First-principles data

crystal, space group, method, result
BaAuP, Cmcm, r2SCAN+rVV10, "ε″ (interband, 3 eV) 14; ε″ (interband, 5 eV) 8.1"
CaCePa2O8, I-4m2, r²SCAN, number of electrons in occupied 5f states per Pa atom 1.5; mean energy of the filled protactinium 5f states measured from the valence band edge -1.59 eV; number of electrons in occupied 2p states per O atom 4.7; mean energy of the filled oxygen 2p states measured from the valence band edge -1.89 eV
Li2P2Se6, C2/m, HSE06, calculated energy band gap 1.95 eV
FrCr(SeO4)2, R-3, HSE06, magnitude of the largest Cr magnetic moment within atomic spheres 2.47 μB
Cs2ThCl8, C2/m, r2SCAN+rVV10, m_e* at 2° from [101] 11 mₑ
CuNiF2, R-3m, r2SCAN+U+rVV10, Drude plasma frequency 3.80 eV; √⟨v_F²⟩ 9.42 ×10⁵ m/s; λ × ρ_0 31.9 ×10⁻¹⁶ Ω m²; lowest plasma frequency ω_p 0.16 eV; maximum plasma frequency 4.66 eV; ρλ along the most favorable axis 21.3 ×10⁻¹⁶ Ω m²
Ni4CuZn3, R-3m, r²SCAN, mean atoms-in-molecules (AIM) charge on Ni -0.18 e; mean atoms-in-molecules (AIM) charge on Cu -0.01 e; mean atoms-in-molecules (AIM) charge on Zn 0.25 e
CsMgRhF6, Imma, r²SCAN, Mg quadrupolar coupling constant C_Q (absolute value) 7.22 MHz; maximum magnesium nuclear quadrupole resonance (NQR) frequency 2.16 MHz; EFG V_zz (Rh) 6.23 ×10²¹ V/m²; η of the EFG at Rh 0.02